Simulation summary

DFT (PBE) run on B1 I1 O1 [Pmn21] finished: calculated density = 2.48 g/cm3, decomposition energy ΔE_d (compound minus competing phases) = 14 meV/atom, cohesive energy = 4.89 eV/atom
DFT (PBE) run on calcium gallium nitride CaGaN [P4/nmm] finished: magnetic moment per atom = 0.0 μ_B/atom